DFT-PBEsol gives a Cu2F8Zr(101) slab (I422, #97) (9.4-Å-thick slab) an E_vac − E_CBM of 7.50 eV. Measurements on ZrO2 (phase not stated) find a band gap of 5.8 eV. DFT-PBEsol predicts that ZrO2 (Pca21) has a theoretical maximum gap around the Fermi energy of 3.857 eV and a theoretical gap between the highest occupied and lowest unoccupied levels of 3.857 eV. DFT-r2SCAN predicts that a neutral La monovacancy (9-fold site) in Ge5La8Pt (I-4, #82) (28-site supercell, all Δμ = 0 relative to the elemental phases) has a defect formation energy of 2.99 eV. DFT-r2SCAN predicts that the (11-20) surface of BaNi3 (R-3m) (12.2 Å film) has a density of states N(E) averaged over approximately EF ± 0.2 eV of 1.083 states/eV per atom.